First-principles data

BaCa2MgSi2O8 (P-3, #147), for T = 300 K by r²SCAN → frequency below which phonons contribute 50% of κL in 100 nm grains 107 cm^-1, frequency below which phonons contribute 90% of κL in 100 nm grains 342 cm^-1
K2Na4Be2O5 (P42/mnm), at 300 K by r²SCAN → frequency below which phonons contribute 50% of κL in 100 nm grains 69 cm^-1, frequency below which phonons contribute 90% of κL in 100 nm grains 199 cm^-1
Al2Se2S (C2/m, #12), for T = 600 K by r2SCAN+rVV10 → frequency below which phonons contribute 50% of κL in 100 nm grains 60 cm^-1, frequency below which phonons contribute 90% of κL in 100 nm grains 130 cm^-1
Cs3Ac3ThSe8 (R-3m, #166), for T = 600 K by r2SCAN+rVV10 → frequency below which phonons contribute 50% of κL in 100 nm grains 31 cm^-1, frequency below which phonons contribute 90% of κL in 100 nm grains 83 cm^-1
Ca2CuAlO5 (Ima2), at 300 K by r²SCAN → frequency below which phonons contribute 50% of κL in 100 nm grains 92 cm^-1, frequency below which phonons contribute 90% of κL in 100 nm grains 388 cm^-1
BaV(SO4)2 (R-3, #148), for T = 600 K by r2SCAN+U → frequency below which phonons contribute 50% of κL in 100 nm grains 58 cm^-1, frequency below which phonons contribute 90% of κL in 100 nm grains 192 cm^-1
CuInTeS (I212121, #24), for T = 300 K by r2SCAN+rVV10 → frequency below which phonons contribute 50% of κL in 100 nm grains 41 cm^-1, frequency below which phonons contribute 90% of κL in 100 nm grains 81 cm^-1
rhombohedral strontium uranate, for T = 300 K by r²SCAN → frequency below which phonons contribute 50% of κL in 100 nm grains 95 cm^-1, frequency below which phonons contribute 90% of κL in 100 nm grains 386 cm^-1
BaNi2S4 (P21/m, #11), for T = 300 K by r²SCAN → frequency below which phonons contribute 50% of κL in 100 nm grains 61 cm^-1, frequency below which phonons contribute 90% of κL in 100 nm grains 204 cm^-1
strontium tellurite (SrTeO3) (P21/c, #14), for T = 300 K by r²SCAN → frequency below which phonons contribute 50% of κL in 100 nm grains 48 cm^-1, frequency below which phonons contribute 90% of κL in 100 nm grains 140 cm^-1
Y2Ti2O5Te2 (I4/mmm, #139), for T = 300 K by r2SCAN+rVV10 → frequency below which phonons contribute 50% of κL in 100 nm grains 77 cm^-1, frequency below which phonons contribute 90% of κL in 100 nm grains 330 cm^-1
As2Se3 (P-1), at 300 K by r2SCAN+rVV10 → frequency below which phonons contribute 50% of κL in 100 nm grains 29 cm^-1, frequency below which phonons contribute 90% of κL in 100 nm grains 103 cm^-1